{"formula": "orthorhombic NbTaCN", "sg": "Pmn21", "xc": "PW91", "mean density of states in a window of roughly ±0.4 eV centred on EF [states/eV per atom]": 0.500}
{"formula": "monoclinic MoVGe4", "sg": "P21/m", "case": "-3% strain applied along the [100] axis", "xc": "DFT-r2SCAN", "mean density of states in a window of roughly ±0.4 eV centred on EF [states/eV per atom]": 0.412}
{"formula": "monoclinic SnTi2TaSe8", "sg": "P2/m", "xc": "DFT-PBE", "remark": "doubtful", "mean density of states in a window of roughly ±0.4 eV centred on EF [states/eV per atom]": 0.356}
{"formula": "trigonal WTaS4", "sg": "P-3m1", "xc": "r2SCAN+D3(BJ)", "remark": "doubtful", "mean density of states in a window of roughly ±0.4 eV centred on EF [states/eV per atom]": 0.306}
{"formula": "orthorhombic InCu3Sr2O7", "sg": "Pmmm", "case": "at 2 GPa", "xc": "DFT-PBE", "mean density of states in a window of roughly ±0.4 eV centred on EF [states/eV per atom]": 0.259}
{"formula": "trigonal Mo3W2VC6", "sg": "P3m1", "xc": "revTPSS", "mean density of states in a window of roughly ±0.4 eV centred on EF [states/eV per atom]": 0.324}
{"formula": "orthorhombic Al3Ga3NSb5", "sg": "Pmm2", "xc": "DFT-PBE", "mean density of states in a window of roughly ±0.4 eV centred on EF [states/eV per atom]": 0.146}
{"formula": "monoclinic ordered MoSe0.5Te1.5", "sg": "Pm", "case": "under biaxial strain of +2% in the (001) plane", "xc": "DFT (LDA)", "mean density of states in a window of roughly ±0.4 eV centred on EF [states/eV per atom]": 0.386, "energy difference ΔE with respect to the unstrained lattice [meV/atom]": 9.611, "mean in-plane stress σ∥ (positive = tensile) [GPa]": 3.123}